Calculated properties

1. F–Si–Si–H surface dimer under −2% strain: VASP (PBE, half hole) Si 2p binding energy shift of the left atom 1.14 eV, Si 2p CLS (right atom) 0.26 eV
2. surface with H₂N–Si(CH₂)–O–Si–F dimers at a strain of +0.5%: Quantum ESPRESSO (PBE, equivalent core) Si 2p binding energy shift of the left atom 1.57 eV, Si 2p CLS (right atom) 2.09 eV
3. H3C–Si(O)–Si–OCH3 dimers at +1% strain: Quantum ESPRESSO (PBE, equivalent core) Si 2p binding energy shift of the left atom 0.56 eV, Si 2p CLS (right atom) 0.65 eV
4. Si–O–Si(O) dimer capped with H₂N (left) and OH (right) at +0.5% applied strain: VASP (PBE, initial state) Si 2p binding energy shift of the left atom 0.51 eV, Si 2p CLS (right atom) 0.87 eV
5. HO-Si-CH₂-Si-SH dimer structure: r²SCAN ΔSCF with a full core hole Si 2p binding energy shift of the left atom 0.69 eV, Si 2p CLS (right atom) 0.92 eV
6. H2N–Si–O–Si(NH)–F dimers at −1.7% strain: VASP (PBE, half hole) Si 2p binding energy shift of the left atom 1.54 eV, Si 2p CLS (right atom) 2.17 eV
7. Si–NH–Si(O) dimer functionalized with HO– (left) and –CH₃ (right) at +0.5% applied strain: VASP (PBE, half hole) Si 2p binding energy shift of the left atom 1.25 eV, Si 2p CLS (right atom) 1.34 eV
8. Si(O)(O)–Si dimer terminated by H (left) and CCH (right) and strained by −0.5%: VASP (PBE, initial state) Si 2p binding energy shift of the left atom 1.14 eV, Si 2p CLS (right atom) 0.12 eV
9. H₂N–Si–CH₂–Si–F dimer under +0.5% strain: VASP (PBE, initial state) Si 2p binding energy shift of the left atom 0.10 eV, Si 2p CLS (right atom) 0.65 eV
10. Si(O)(O)–Si dimer terminated by F (left) and CH₃ (right) and strained by +1%: VASP (PBE, initial state) Si 2p binding energy shift of the left atom 1.59 eV, Si 2p CLS (right atom) -0.04 eV
11. HO–Si(O)(O)–Si–CH3 dimers at −1% strain: VASP (PBE, initial state) Si 2p binding energy shift of the left atom 1.50 eV, Si 2p CLS (right atom) -0.03 eV
12. +1.5%-strained H₃C–Si(O)–Si–Br dimer configuration: r²SCAN ΔSCF with a full core hole Si 2p binding energy shift of the left atom 0.72 eV, Si 2p CLS (right atom) 0.74 eV